rev-vdW-DF2 predicts that the band of the symmetric N-H stretch of weakly hydrogen-bonded NH2 bonded to Al (6 modes per cell) on AlN(10-10) slab with a single H adsorbed on every top-layer N and a single NH2 on every top-layer Al (0.9 nm² cell) has a mean bond length ⟨r⟩ of the stretching bonds of 1.025 Å.
ωB97M-V/SMD//B3LYP-D4 gives the H3O⁺-promoted hydrolysis of the Si–N bond of the Si3N4 model cluster Si(OH)3-NHSiF3 in water (3 further explicit waters, etchant at 1 mol/L, associative path) (remark: this method missed its lab check; probably too high, as the hydronium must stay beside the bond; ωB97M-V's Si-N barriers are far below those from measured etch rates) a gas-phase electronic energy component of the Gibbs free energy of activation at 25 °C of -30.9 kJ mol⁻¹, an implicit solvation contribution to the free energy barrier at 25 °C of 43.4 kJ mol⁻¹, a contribution of the zero-point energy change to the free energy of activation at 25 °C of 12.2 kJ mol⁻¹, a thermal enthalpy term ΔH‡_therm of the Gibbs energy of activation at 25 °C of -2.1 kJ mol⁻¹ and an entropy correction (-TΔS) to the Gibbs activation energy at 25 °C of 58.4 kJ mol⁻¹.
HISS + transition-state theory with a kT/h prefactor predicts that a Ga dangling bond back-bonded to three N atoms near the interface of SiO2 on the polar faces of GaN (0.7 Å into the GaN from interface 1, the Ga face, (0001), of GaN against SiO2, total charge 0, reaction: Ga-H + H2O → Ga-OH + H2) (remark: one path at one site in one model; the molecule starts bonded to another atom; an end point may not be fully relaxed; more than one step, with one saddle converged; not checked against measurements) has a log10(k_forward [s⁻¹]), ZPE included, at 125 °C of -23.9 and a log10(k_forward [s⁻¹]), ZPE included, at 400 °C of -8.7.
r²SCAN predicts that an In atom (bonded to 6 O; 3.36 Å from the defect) at an O vacancy holding two H (charge +2; as one H on metal and a hydroxyl; the missing O was bonded to 2 In and 1 Ga; nearest metals Ga at 1.9 Å, In at 2.0 Å, In at 2.3 Å, Ga at 3.3 Å and Zn at 3.6 Å) in amorphous InGaZnO4 quenched at 3 K/ps (remark: such values missed their lab check, which had only other elements; a learned potential made the glass) has a C_Q(¹¹⁵In) of -330 MHz and a quadrupolar asymmetry of 0.80.
ωB97M-V//ωB97X-D3(BJ) predicts that Cl-atom loss on electron ionization of gaseous RuCl2(CO)3 (products: RuCl(CO)3⁺ + Cl + 2 e⁻) (remark: not checked against measurements) has an Eth (thermochemical, 0 K) of 10.94 eV.
r²SCAN+rVV10 gives a Cl atom (in Cl2HOSi; bonded to Si; one of 2 alike) of the adsorbed product of the step O-SiCl3* + H2O → O-SiCl2(OH)* + HCl (earlier: SiCl4 binds at O-H and loses Cl as HCl) on am-SiO2 with a surface OH concentration of 4.1 per nm² (coverage 0.69 per nm²) (remark: one small patch, and a learned potential made the glass; the surface is metastable, as it has a lower form; the product may have lower forms) a Cl-Si bond distance of 2.02 Å and a height above the topmost non-hydrogen atom of the adsorbate-free surface of 2.5 Å.
r²SCAN+rVV10 predicts that a free-standing (210) slab of antipolar orthorhombic (Pbca) HfO2 with 8 cation layers (indexed on a 10.0 × 5.2 × 5.0 Å cell, bare) (remark: this method missed its lab check) has a (d_1,2 − d_bulk)/d_bulk for cation planes numbered from the surface (mean over both sides of the slab) of -17.9 %, a (d_2,3 − d_bulk)/d_bulk for cation planes numbered from the surface (mean over both sides of the slab) of 8.3 %, a (d_3,4 − d_bulk)/d_bulk for cation planes numbered from the surface (mean over both sides of the slab) of -5.3 % and a (d_4,5 − d_bulk)/d_bulk for cation planes numbered from the surface (mean over both sides of the slab) of 2.9 %.
harmonic transition-state theory on rev-vdW-DF2 gives SiCl4(a) → SiCl3(a) + Cl(a) on the Mo(111) facet (remark: this method missed its lab check on barriers; it probably has a faster way to split; no saddle, as the path falls straight to the products; a reactant or product has no intact minimum; further bonds break past the saddle) a log10 of the reverse rate constant in s⁻¹ at 300 °C, per site at unit coverages of 2.2.
r²SCAN gives S at the coincidence interface of Mo(110) with O-terminated α-quartz SiO2(0001) (substituting on the most compressed Mo site, one solute atom per 1.19 nm², matched at 17:6 surface cells, rotated by 4.7°, SiO2 strained by -0.9% and -4.3%) (remark: not checked against measurements; an idealized interface, with no sites tried inside the SiO2; the partner has distorted) an E_seg vs. substitutional solute in bulk Mo (E_seg < 0: segregation favored) of -2.46 eV.
HSE06 + Boltzmann transport with a constant mean free path gives PdBi (P63/mmc) (r2SCAN structure) (remark: the same calculation in r2SCAN missed its lab check) an ordinary low-field Hall coefficient RH for B ∥ a at 295 K (negative for electrons) of -1.17 ×10⁻¹⁰ m³/C, an ordinary Hall coefficient R0 in the low-field limit (T = 295 K, H ∥ c, negative for electrons) of -1.75 ×10⁻¹⁰ m³/C and an ordinary Hall effect (OHE) coefficient averaged over orientations at 295 K (weak field, negative for electrons) of -1.36 ×10⁻¹⁰ m³/C.
DD-PBE0 on HSE06 geometries gives C on O's site in monoclinic ZrO2 (P21/c) (charge +1, spin 1/2, on the O site with 3 Zr at a mean 2.09 Å, about C1 symmetry, nucleus: Zr with 6 O at 2.08 to 2.26 Å and 1 C at 2.29 Å, 2.29 Å from the atom with the most spin) (remark: this charge is never the stable one; the isotropic part is numerically unsure by about 3 MHz; the isotropic part lacks core polarization) a ⁹¹Zr Fermi contact term A_iso of -8.06 MHz.
RPBE//r²SCAN+rVV10 predicts that the reaction Si2H5* + H* → SiH2* + SiH4(g) (elimination from an adsorbed fragment; the group's SiH3 leaves with the other site's H, and its Si atom bonds to that site) at the two atoms of one dimer (Ge-Si2H5 and Ge-H) on otherwise H-covered Si(001)-2×1 (2.36 nm² cell) (remark: not checked against measurements) has an E_rxn to fully separated products of 0.89 eV, a ΔE(ads. products), pre-desorption reaction energy of 1.09 eV and a ΔE_des of the gaseous product of -0.20 eV.